Computed values

We ran r2SCAN+rVV10 on RuCp2 adsorbed on bare Cu(110) (coverage 0.93 per nm², intact) (remark: partly dissociated, with a bond stretched by over 18%) and found that its shortest bond from adsorbate Ru to surface Cu is 2.55 Å, its shortest bond from adsorbate C to surface Cu is 2.17 Å, its largest change in Ru-C bond length on adsorption is 2.313 Å, its largest change in C-C bond length on adsorption is 0.071 Å and its largest change in C-H bond length on adsorption is 0.020 Å.